With r2SCAN, we obtain for the dilute limit of Sr doping in hexagonal C3 Ga1 Zr4 [P6<sub>3</sub>/mmc, hexagonal] a solution energy of Sr of 0.92 eV, a strontium solution energy E<sub>sol</sub> at saturation of 1.50 eV and a ΔV per Sr atom of 8.8 Å3. With r2SCAN, we obtain for the dilute limit of Sr doping in rhombohedral Al1 N2 Ti1 [R-3m, rhombohedral] a solution energy of Sr of 2.23 eV, a strontium solution energy E<sub>sol</sub> at saturation of 3.75 eV and a ΔV per Sr atom of 13.6 Å3. Calculations on the dilute limit of Sr doping in tetragonal pentaniobium trisilicide [I4/mcm, tetragonal] with r2SCAN yield a solution energy of Sr of 2.86 eV, a strontium solution energy E<sub>sol</sub> at saturation of 3.45 eV and a ΔV per Sr atom of 13.3 Å3. With r2SCAN, we obtain for the dilute limit of Sr doping in rhombohedral C1 N3 Zr4 [R-3m, rhombohedral] a solution energy of Sr of 0.20 eV, a strontium solution energy E<sub>sol</sub> at saturation of 0.94 eV and a ΔV per Sr atom of 8.1 Å3. With r2SCAN, we obtain for the dilute limit of Sr doping in monoclinic Co3 Ir5 [C2/c, monoclinic] a solution energy of Sr of 2.91 eV, a strontium solution energy E<sub>sol</sub> at saturation of 4.05 eV and a ΔV per Sr atom of 11.6 Å3. With r2SCAN, we obtain for the dilute limit of Sr doping in tetragonal B1 N4 Zr5 [I4/m, tetragonal] a solution energy of Sr of 2.78 eV, a strontium solution energy E<sub>sol</sub> at saturation of 2.78 eV and a ΔV per Sr atom of 8.8 Å3. Calculations on the dilute limit of Sr doping in orthorhombic Hf3 N1 Sc1 [Pmn2<sub>1</sub>, orthorhombic] with r2SCAN yield a solution energy of Sr of 2.60 eV, a strontium solution energy E<sub>sol</sub> at saturation of 2.60 eV and a ΔV per Sr atom of 10.4 Å3.